Computed values

At the B2GP-PLYP-D3(BJ)//ωB97X-D3(BJ) level, the gas-phase ion-pair formation e⁻ + Mo(EtCp)(CO)2 → Mo(CO)2⁺ + EtCp⁻ + e⁻ (remark: not checked against measurements) shows a thermochemical onset at 0 K of 10.05 eV. At the GGA-PBEsol level, wurtzite ZnO with Mg on 16.7% of the cation sites ((0001) film at -2% biaxial strain, one quasi-random Zn40Mg8O48 cell, lowest unconstrained path found for polarization reversal in 48 formula units) (remark: not checked against measurements) shows a ferroelectric switching barrier of 63.4 meV per formula unit. According to r2SCAN+rVV10, a top Hf atom (originally bonded to 4 O and 3 Cl) carrying 2 Me2amd (the surface has 2 Cl fewer; Me2amd = N,N'-dimethylacetamidinate) on Cl-covered monoclinic HfO2(-111), 9.2 Cl atoms/nm² (in-plane supercell area: 1.31 nm2) (remark: includes the strain of a crowded layer) has a q_Bader(Hf) of 2.58 e, a Q_Bader(ligands, total) of -1.10 e, a displacement of the Hf atom away from the surface of 2.90 angstrom, a minimum Hf-surface bond length of 2.15 angstrom and a number of bonds anchoring the hafnium atom to the surface that remain of 4. According to r2SCAN+rVV10, Gd-substituted polar orthorhombic ZrO2 with Gd on 6.25% of cation sites and 1.56% of the O sites vacant to compensate it (biaxially strained (+1%) (001) film, single Zr30Gd2O63 SQS, coherent polarization reversal, O-crossing path through Pbcm (cation planes traversed)) (remark: 4f levels left out) has an average volume per cation in the transition-state structure of 33.85 Å³ and a calculated VBM–CBM gap (at the transition state) of 3.43 eV.